{"compound": "GaAlP2", "space_group": "P63mc", "method": "r²SCAN+D3(BJ)", "mass density [g cm⁻³]": 3.392, "mean distance to the closest neighbouring atom [angstrom]": 2.334, "unit-cell parameter a [angstrom]": 3.779, "c [angstrom]": 12.56, "average first-shell bond length around the P site [angstrom]": 2.342}
{"compound": "Ti2WMoC4", "space_group": "C2/m", "method": "r²SCAN", "mass density [g cm⁻³]": 8.635, "mean distance to the closest neighbouring atom [angstrom]": 2.161, "unit-cell parameter a [angstrom]": 10.22, "cell parameter along the b axis [angstrom]": 3.056, "c [angstrom]": 5.296, "β angle of the conventional unit cell [deg]": 99.93}
{"compound": "VIr4Ge3", "space_group": "I4/mmm", "method": "GGA-PBEsol", "mass density [g cm⁻³]": 15.26, "mean distance to the closest neighbouring atom [angstrom]": 2.635, "unit-cell parameter a [angstrom]": 4.012, "c [angstrom]": 14.03, "mean bond length between the Ir site and its 8 nearest neighbours [angstrom]": 2.665}
{"compound": "Ga2Al2NSb3", "space_group": "Cm", "method": "r²SCAN", "mass density [g cm⁻³]": 5.127, "mean distance to the closest neighbouring atom [angstrom]": 2.284, "unit-cell parameter a [angstrom]": 13.35, "cell parameter along the b axis [angstrom]": 4.017, "c [angstrom]": 7.043, "β angle of the conventional unit cell [deg]": 100.8}
{"compound": "ZrPt3Se5Te3", "space_group": "P3m1", "method": "r²SCAN+rVV10", "mass density [g cm⁻³]": 8.523, "mean distance to the closest neighbouring atom [angstrom]": 2.636, "unit-cell parameter a [angstrom]": 3.827, "c [angstrom]": 22.33, "mean bond length between the Zr site and its 6 nearest neighbours [angstrom]": 2.881}
{"compound": "LuMoO4", "space_group": "I41/amd", "method": "GGA-PBEsol", "mass density [g cm⁻³]": 6.835, "mean distance to the closest neighbouring atom [angstrom]": 1.889, "unit-cell parameter a [angstrom]": 7.059, "c [angstrom]": 6.533, "mean bond length between the Lu site and its 8 nearest neighbours [angstrom]": 2.327}
{"compound": "SrHOF", "space_group": "P63mc", "method": "HSE", "mass density [g cm⁻³]": 3.735, "mean distance to the closest neighbouring atom [angstrom]": 1.727, "unit-cell parameter a [angstrom]": 4.069, "c [angstrom]": 7.666, "mean bond length between the F site and its 13 nearest neighbours [angstrom]": 2.793}
{"compound": "Sc3Au2Zn4", "space_group": "C2/m", "method": "r²SCAN", "mass density [g cm⁻³]": 8.307, "mean distance to the closest neighbouring atom [angstrom]": 2.656, "unit-cell parameter a [angstrom]": 9.892, "cell parameter along the b axis [angstrom]": 4.400, "c [angstrom]": 8.254, "β angle of the conventional unit cell [deg]": 118.4}
{"compound": "PbSnTe2", "space_group": "P21/m", "method": "r²SCAN+rVV10", "mass density [g cm⁻³]": 7.289, "mean distance to the closest neighbouring atom [angstrom]": 3.179, "unit-cell parameter a [angstrom]": 6.430, "cell parameter along the b axis [angstrom]": 4.533, "c [angstrom]": 9.084, "β angle of the conventional unit cell [deg]": 90.02}
{"compound": "CaPbY4O8", "space_group": "F-43m", "method": "HSE", "mass density [g cm⁻³]": 5.334, "mean distance to the closest neighbouring atom [angstrom]": 2.289, "unit-cell parameter a [angstrom]": 9.691, "mean bond length between the Pb site and its 4 nearest neighbours [angstrom]": 2.396}
{"compound": "ZrAs2O6F2", "space_group": "P-3m1", "method": "r²SCAN+D3(BJ)", "mass density [g cm⁻³]": 3.894, "mean distance to the closest neighbouring atom [angstrom]": 1.705, "unit-cell parameter a [angstrom]": 5.711, "mean bond length between the As site and its 4 nearest neighbours [angstrom]": 1.672}
{"compound": "Hf6VCrMn8", "space_group": "I4/mmm", "method": "GGA-PBEsol", "remark": "doubtful", "mass density [g cm⁻³]": 11.82, "mean distance to the closest neighbouring atom [angstrom]": 2.607, "unit-cell parameter a [angstrom]": 4.297, "c [angstrom]": 24.56, "average first-shell bond length around the Hf site [angstrom]": 2.804}